Computed values

crystal  system  theory  remark  result
H interstitial near the interface between HfO2/SiO2 and Si0.75Ge0.25(001) strained to Si  3.7 Å into the Si0.75Ge0.25 from interface 1, the upper (001) face of Si0.75Ge0.25 against SiO2, bonded to 2 Si at charge +1, bonded to 1 Si at charge -1  HSE  one site in one model; this method missed its lab check  energy of the +1/0 transition level relative to the valence-band edge of Si0.75Ge0.25 0.53 eV; depth of the (+1/0) level below the Si0.75Ge0.25 conduction band minimum 0.38 eV; ε(+1/0) − E_VBM, a-SiO2 4.76 eV; (+1/0) charge transition level below the CBM of amorphous SiO2 2.71 eV; ε(+1/0) − E_VBM, a-HfO2 4.00 eV; (+1/0) charge transition level below the CBM of amorphous HfO2 1.55 eV
ferroelectric orthorhombic (Pca2_1) ZrO2 with 3.12% uncompensated oxygen vacancies (per O site)  film normal (111), 0% biaxial strain, Zr32O62 supercell, collective polarization reversal through the tetragonal phase  LDA  the same calculation in r2SCAN+rVV10 missed its lab check; real films switch at far lower fields  E_c (intrinsic, max. path slope, forward) 11.8 MV/cm; E_c,int from the path's maximum slope, backward direction 11.6 MV/cm
amorphous In-Ga-Zn-O (In:Ga:Zn = 3:2:1)  O atom (bonded to 3 In and 1 Ga; 3.38 Å from the defect) at interstitial H (charge -1; as H on metal; nearest metals Ga at 1.6 Å, Ga at 2.9 Å, In at 3.0 Å, Zn at 3.5 Å and Ga at 3.5 Å)  r²SCAN  not checked against measurements; a learned potential made the glass; usually not the lowest form at this charge; without the cell's charged background, about 0.2 eV higher per unit of positive charge; with the core hole its sign may differ  initial-state chemical shift of the O 1s binding energy from its mean in the defect-free film -0.01 eV; initial-state chemical shift of the O 1s XPS binding energy from the same atom's defect-free value -0.03 eV
interstitial H near the interfaces of the ZrO2/SiO2 stack on Si(001)  1.0 Å into the amorphous ZrO2 from interface 3, the second interface of SiO2 with ZrO2, bonded to 1 O at charge +1, bonded to 2 Zr at charge -1, Fermi level at the VBM of Si, against H2 molecules  r²SCAN  one site in one model; the H stays a proton, with its electrons on the stack's own atoms; not checked against measurements  formation energy (q = 0) 1.77 eV
clean (110)-oriented tungsten surface  one impact of a neutral 25 eV Kr atom, impacting along the normal, in-plane distances 0.87 Å from the uppermost W and 0.84 Å from an W 2.1 Å below the top, at 0 K, when the force on the projectile peaks  PBEsol on r2SCAN geometries  not checked against measurements; one trajectory, not a mean  potential energy change ΔE_pot from the resting slab and far-off projectile 14.15 eV
step in which surface-bound Al(CH3CH(CH2)CH3)2 and RuF5 react to leave Al(CH3CH(CH2)CH3)2F and RuF4 bound to the (110) face of RuAl terminated by aluminum and ruthenium  -  rev-vdW-DF2  this method puts whole depositions too far uphill  ΔE of reaction with adsorbates at infinite separation -1.58 eV
amorphous In-Ga-Zn oxide (In:Ga:Zn = 2:1:1)  hydroxyl's O at interstitial H (charge -1; with two electrons trapped on metals)  r2SCAN ΔSCF  a learned potential made the glass; most sites may ionize in a larger cell; some sites aren't minima in HSE06; most sites include a lasting rearrangement of the glass; most sites are probably less stable than at charge +1  1σ spread of the O 1s core-level binding-energy shift over 33 sites 0.56 eV
the aqueous conversion of [Hg(CH2N5)2(H2O)2] (distorted seesaw, singlet, ligand bound by 2 ring N) to [Hg(CH2N5)2(H2O)] (T-shaped, singlet, ligand bound by 2 ring N)  balanced by liquid water; ligand, in any protonation state: 5-aminotetrazolate  LC-ωPBE-D3(BJ)/SMD//B3LYP-D4 with no outer waters  not checked against measurements  standard-state Gibbs free energy change (25 °C) -6.2 kJ mol⁻¹